Simulation summary

formula	symmetry	functional	result
Ni3Sc5	P63/mcm, No. 193	r2SCAN	Bader volume averaged over Sc sites 13.0 Å3; Bader volume averaged over Ni sites 25.3 Å3
SnWF6	C2/c	r²SCAN+U	Bader volume averaged over Sn sites 22.3 Å3; Bader volume averaged over W sites 11.3 Å3; Bader volume averaged over F sites 15.3 Å3
MgTl2Po2	Ibam	r²SCAN+rVV10	Bader volume averaged over Mg sites 7.4 Å3; Bader volume averaged over Tl sites 34.9 Å3; Bader volume averaged over Po sites 51.3 Å3
Bi2Sc2La2P	I4/mmm, No. 139	r²SCAN+rVV10	Bader volume averaged over La sites 27.7 Å3; Bader volume averaged over Sc sites 12.3 Å3; Bader volume averaged over Bi sites 46.7 Å3; Bader volume averaged over P sites 25.9 Å3
Nb2ScC3	Pnma, No. 62	r2SCAN	Bader volume averaged over Sc sites 8.5 Å3; Bader volume averaged over Nb sites 11.1 Å3; Bader volume averaged over C sites 12.8 Å3
InLa4	I4/m, No. 87	r2SCAN	Bader volume averaged over La sites 31.7 Å3; Bader volume averaged over In sites 39.5 Å3
Al2AuCu2PtSc2	P-4m2, No. 115	r2SCAN	Bader volume averaged over Sc sites 10.0 Å3; Bader volume averaged over Pt sites 27.6 Å3; Bader volume averaged over Cu sites 16.4 Å3; Bader volume averaged over Au sites 26.8 Å3; Bader volume averaged over Al sites 9.5 Å3
6R-TaSe2	R3m	r²SCAN+rVV10	Bader volume averaged over Ta sites 13.7 Å3; Bader volume averaged over Se sites 26.3 Å3
CuPtSb	Cmce, No. 64	r2SCAN	Bader volume averaged over Pt sites 20.3 Å3; Bader volume averaged over Cu sites 12.2 Å3; Bader volume averaged over Sb sites 20.3 Å3
Nb2Te3	C2/m, No. 12	r²SCAN+rVV10	Bader volume averaged over Nb sites 16.0 Å3; Bader volume averaged over Te sites 30.6 Å3
In2AgZr2	C2/m, No. 12	r2SCAN	Bader volume averaged over Zr sites 18.5 Å3; Bader volume averaged over Ag sites 21.8 Å3; Bader volume averaged over In sites 23.7 Å3
Ir2LaP2	P4/nmm, No. 129	r2SCAN	Bader volume averaged over La sites 18.9 Å3; Bader volume averaged over Ir sites 18.7 Å3; Bader volume averaged over P sites 14.4 Å3